wurtzite AlN with oxygen substituted on 6.25% of anion sites and a compensating cation-vacancy concentration of 2.08% of cation sites, (0001) film at -2% biaxial strain, Al47N45O3 cell, single domain by LDA (remark: not checked against measurements) → elastic constant C11 412 GPa, elastic constant C12 166 GPa, elastic constant C13 112 GPa, elastic constant C33 409 GPa, elastic constant C44 102 GPa
polar orthorhombic (Pca21) ZrO2 with Ce on 18.8% of the cation sites, stress-free, one quasi-random Zr26Ce6O64 cell, single domain, axis 1 the long one and 3 along the polarization as counted from fluorite by r²SCAN (remark: not checked against measurements) → elastic constant C11 313 GPa, elastic constant C22 379 GPa, elastic constant C33 377 GPa, elastic constant C23 137 GPa, elastic constant C13 108 GPa, elastic constant C12 131 GPa
polar orthorhombic (Pca21) Hf0.5Zr0.5O2 with Si on 9.38% of the cation sites, stress-free, one quasi-random Zr15Hf14Si3O64 cell, single domain, axis 1 the long one and 3 along the polarization as counted from fluorite by LDA (remark: not checked against measurements) → elastic constant C11 355 GPa, elastic constant C22 380 GPa, elastic constant C33 380 GPa, elastic constant C23 138 GPa, elastic constant C13 122 GPa, elastic constant C12 148 GPa
Ca/Si co-substituted wurtzite GaN with cation-site fractions of 16.7% Ca and 16.7% Si, fully relaxed, single Ga₃₂Ca₈Si₈N₄₈ SQS, single domain by r2SCAN+rVV10 (remark: not checked against measurements) → elastic constant C11 282 GPa, elastic constant C12 125 GPa, elastic constant C13 100 GPa, elastic constant C33 289 GPa, elastic constant C44 76 GPa
wurtzite GaN with Sr on 12.5% of the cation sites and Sn on 12.5% of the cation sites, stress-free, one quasi-random Ga36Sr6Sn6N48 cell, single domain by r²SCAN (remark: not checked against measurements; the gap is narrow, which makes responses unsure) → elastic constant C11 258 GPa, elastic constant C12 114 GPa, elastic constant C13 93 GPa, elastic constant C33 274 GPa, elastic constant C44 69 GPa
wurtzite-phase AlN in which 12.5% of the cations are replaced by magnesium and 12.5% by zirconium, with the substituents filling neighboring basal cation layers one by one, unstrained single-domain Al₃₆Mg₆Zr₆N₄₈ supercell by r²SCAN (remark: not checked against measurements) → elastic constant C11 332 GPa, elastic constant C12 119 GPa, elastic constant C13 110 GPa, elastic constant C33 316 GPa, elastic constant C44 74 GPa
wurtzite Zn₀.₆₇Mg₀.₃₃O with 4.17% of the anions replaced by S, fully relaxed, single Zn₃₂Mg₁₆O₄₆S₂ SQS, single domain by r2SCAN+rVV10 (remark: not checked against measurements) → elastic constant C11 202 GPa, elastic constant C12 119 GPa, elastic constant C13 105 GPa, elastic constant C33 190 GPa, elastic constant C44 42 GPa
Gd-doped wurtzite Al₀.₈₃Sc₀.₁₇N with Gd on 12.5% of cation sites, fully relaxed, single Al₃₄Sc₈Gd₆N₄₈ SQS, single domain by PBEsol (remark: not checked against measurements) → elastic constant C11 270 GPa, elastic constant C12 141 GPa, elastic constant C13 123 GPa, elastic constant C33 214 GPa, elastic constant C44 86 GPa